Calculations on the (001) surface of ZrGeO4 in I41/a (7.9 Å film) with GGA-PBE (remark: doubtful: it includes the strain energy of another functional's geometry) yield a surface energy of 0.77 J/m².
Calculations on the (11-20) surface of ordered AlP0.5As0.5 in No. 160 (6.0 Å film) with GGA-PBE yield an ionization potential of 5.44 eV.